First-principles data

Task: estimate the TM result for AlAgF6 (space group R-3) (fixed RhAgF6 cell) (remark: doubtful: a missing or small moment may come from starting with too little spin, or none).
Answer: theoretical Eg 0.00 eV

Q: What does DFT-PBEsol give for Ba2ZrS2Te2 (space group I4/mmm) (+3% uniaxial strain along [001])?
A: The volume per atom is 31.1 Å^3/atom.